Computed values

diamond cubic Si, boron–nitrogen complex (B_Si–N_Si), charge -1, spin 1/2, about C3v symmetry, nucleus: Si with 1 B at 2.01 Å and 3 Si at 2.36 to 2.38 Å, 2.01 Å from the atom with the most spin, mean of 3 alike by DFT-HSE06 (remark: sensitive to the k-mesh) → net spin on the atom (in its Voronoi cell) 0.016 electrons, net s spin on the atom (in its PAW sphere) -0.003 electrons, net p spin on the atom (in its PAW sphere) -0.008 electrons, net d spin on the atom (in its PAW sphere) 0.008 electrons
sinoite (Si2N2O), vacancy–hydrogen complex (V_N–H_i), charge -1, spin 1/2, about C1 symmetry, nucleus: Si with 1 O at 1.68 Å, 2 N at 1.78 to 1.80 Å and 1 Si at 2.52 Å, 2.69 Å from the atom with the most spin by PBEsol on HSE06 geometries (remark: this charge is never the stable one) → net spin on the atom (in its Voronoi cell) 0.179 electrons
β-Si3N4 (P6_3/m), interstitial tantalum (Ta_i), charge 0, spin 1/2, about S6 symmetry, nucleus: Si with 4 N at 1.73 to 1.74 Å, 5.36 Å from the atom with the most spin, mean of 6 alike by DFT-HSE06 → net spin on the atom (in its Voronoi cell) 0.000 electrons
4H-SiC, boron–boron complex (B_C–B_Si), 4H polytype, charge -1, spin 1/2, on the hexagonal site of Si and the quasi-cubic site of C, about Cs symmetry, nucleus: Si with 4 C at 1.89 to 1.92 Å, 3.05 Å from the atom with the most spin by PBEsol on HSE06 geometries → net spin on the atom (in its Voronoi cell) 0.010 electrons
monoclinic HfO2, tungsten dopant on a hafnium site (W_Hf), charge -1, spin 3/2, about C1 symmetry, nucleus: Hf with 7 O at 2.02 to 2.26 Å, 3.35 Å from the atom with the most spin by DFT-HSE06 → net spin on the atom (in its Voronoi cell) 0.013 electrons, net s spin on the atom (in its PAW sphere) 0.001 electrons, net d spin on the atom (in its PAW sphere) 0.012 electrons
zincblende SiGe (F-43m), silicon monovacancy (V_Si), an ordered alloy, charge -3, spin 1/2, about C2v symmetry, nucleus: Ge with 4 Si at 2.41 to 2.43 Å, 4.18 Å from the atom with the most spin, mean of 2 alike by DFT-HSE06 → net spin on the atom (in its Voronoi cell) 0.030 electrons, net s spin on the atom (in its PAW sphere) 0.003 electrons, net p spin on the atom (in its PAW sphere) 0.015 electrons, net d spin on the atom (in its PAW sphere) 0.001 electrons
α-quartz SiO2, magnesium–nitrogen complex (Mg_Si–N_O), charge 0, spin 1/2, about C1 symmetry, nucleus: Si with 3 O at 1.59 to 1.62 Å and 1 N at 1.79 Å, 1.79 Å from the atom with the most spin by DD-PBE0 on HSE06 geometries → net spin on the atom (in its Voronoi cell) 0.010 electrons
α-Al2O3 (R-3c), Si on Al's site next to a vacancy of O, charge -2, spin 1/2, about C1 symmetry, nucleus: Si with 1 O at 1.90 Å, part of the defect and with the most spin by r2SCAN on HSE06 geometries → net spin on the atom (in its Voronoi cell) 0.596 electrons